At the DFT (r2SCAN) level, the (100) BeZnSnGeP₄ surface in I4̄ (8.1 Å film) (remark: doubtful: it includes the strain energy of another functional's geometry) shows a specific surface energy of 1.10 J m-2. At the DFT (PBEsol) level, the (100) iridium dioxide surface in P4₂/mnm (11.2 Å film) shows a specific surface energy of 2.26 J m-2. According to PET-OMAD-S (machine-learned potential), the (010) HfZrNbN₃ surface in Imm2 (4.5 Å film) has a specific surface energy of 1.34 J m-2. At the DFT (PBE) level, the (001) dititanium carbide surface in Fd3̄m (8.6 Å film) shows a specific surface energy of 1.93 J m-2. According to PET-OMAD-S (machine-learned potential), the (110) surface of IrSn2 in Fm-3m (4.5 Å film) has a specific surface energy of 0.99 J m-2. At the DFT (PBE) level, the (010) Ga₃P₂Sb surface in Imm2 (12.2 Å film) shows a specific surface energy of 0.72 J m-2. At the PET-OMAD-S (machine-learned potential) level, the (10-10) surface of wurtzite GaSb in P63mc (15.2 Å film) shows a specific surface energy of 0.45 J m-2. According to DFT (LDA), the (112̄0) MgZn₄S₅ surface in R3m (7.6 Å film) has a specific surface energy of 0.64 J m-2. At the DFT (LDA) level, the (112̄0) VNiF surface in R3m (3.9 Å film) (remark: doubtful: it includes the strain energy of another functional's geometry) shows a specific surface energy of 1.70 J m-2. According to PBEsol+U, the (100) titanium orthosilicate surface in Cmmm (6.2 Å film) (remark: doubtful: it includes the strain energy of another functional's geometry) has a specific surface energy of 0.82 J m-2. According to DFT (PBEsol), the (100) Ti₂Mo₂CN surface in I4̄m2 (6.3 Å film) has a specific surface energy of 2.22 J m-2. At the PBE+D3 level, the (101̄1) epsilon-indium sulphide surface (11.0 Å film) (remark: doubtful: it includes the strain energy of another functional's geometry) shows a specific surface energy of 0.46 J m-2. According to DFT (PBEsol), the (010) surface of ZrTiNiSi3 in Amm2 (7.4 Å film) has a specific surface energy of 1.79 J m-2. According to EAM (force field), the (110) CuAl₇ surface in Pmmm (11.4 Å film) has a specific surface energy of 1.00 J m-2. According to DFT (LDA), the (311) fcc copper surface (14.0 Å film) (remark: doubtful: it includes the strain energy of another functional's geometry) has a specific surface energy of 2.12 J m-2. When Cu (Fm-3m) is measured, the mean surface energy is 1.725 J/m² (crystal-vapour). At the SevenNet-0 (machine-learned potential) level, the (112̄0) PdNi surface in R3̄m (9.3 Å film) shows a specific surface energy of 1.59 J m-2. At the DFT (PBE) level, the (010) Ru₂CoNi₃Al₆ surface in Cmmm (12.5 Å film) shows a specific surface energy of 1.80 J m-2. According to DFT (PBEsol), the (100) In₅P₃As₂ surface in I4̄m2 (4.2 Å film) has a specific surface energy of 0.52 J m-2. At the MACE-MPA-0 (machine-learned potential) level, the (001) germanium oxide surface in Pa3̄ (7.1 Å film) shows a specific surface energy of 1.16 J m-2. According to MACE-MPA-0 (machine-learned potential), the (100) β-AgMgSb surface (4.5 Å film) has a specific surface energy of 0.37 J m-2. At the PET-OMat-S (machine-learned potential) level, the (010) WMo surface in Imma (6.7 Å film) shows a specific surface energy of 3.04 J m-2. At the DFT (LDA) level, the (010) surface plane of baddeleyite (zirconium oxide) (7.9 Å film) (remark: doubtful: it includes the strain energy of another functional's geometry) shows a specific surface energy of 2.67 J m-2. As measured, ZrO2 (monoclinic, P21/c) has a mean surface energy of 2.9 J/m² (surface enthalpy, hydrated surface, averaged over facets, calorimetry on nanoparticles). At the MACE-MPA-0 (machine-learned potential) level, the (101̄1) FePt₂Ni₂ surface in R3̄m (6.9 Å film) shows a specific surface energy of 2.10 J m-2. According to DFT (PBE), the (112̄0) CoNiAl surface in P3m1 (5.2 Å film) has a specific surface energy of 2.01 J m-2. At the DFT (PBE) level, the (110) calcium fluoride hydride surface in F4̄3m (7.7 Å film) shows a specific surface energy of 0.53 J m-2. According to DFT (r2SCAN), the (112̄0) KO₃Cl phase II surface in R3m (11.4 Å film) has a specific surface energy of 0.18 J m-2. At the PET-OMat-S (machine-learned potential) level, the (010) beta-tungsten diphosphide surface (22.3 Å film) shows a specific surface energy of 1.25 J m-2. At the DFT (PBEsol) level, the (110) chalcopyrite zinc germanium diarsenide surface in I4̄2d (4.1 Å film) shows a specific surface energy of 0.60 J m-2. According to MACE-MPA-0 (machine-learned potential), the (001) orthorhombic perovskite scandium orthoaluminate surface (4.9 Å film) has a specific surface energy of 1.52 J m-2. According to DFT (PBE), the (11-20) surface of ScNbC2 in R-3m (6.4 Å film) has a specific surface energy of 2.77 J m-2. According to CHGNet 0.3.0 (machine-learned potential), the (112̄0) germanium carbide surface in R3̄m (6.5 Å film) has a specific surface energy of 0.40 J m-2. At the DFT (PBEsol) level, the (001) CoNbO₄ surface in C2/m (12.2 Å film) shows a specific surface energy of 1.12 J m-2.